First-principles data

At the DFT-PBEsol level, a substitutional sulfur impurity at the oxygen site (site 2 of 2) in KH4MnO2Cl3 (P-1, triclinic) (site fraction 1/8) shows a net spin moment of the cell of 20 μB and a largest spin moment on one atom of 4.292 μB.

According to DFT-r2SCAN, a neutral antimony vacancy in Li2PdSb (F-43m, cubic) (supercell of 32 atoms) has a density of states within about 0.4 eV of the Fermi level of 0.312 states/eV per atom.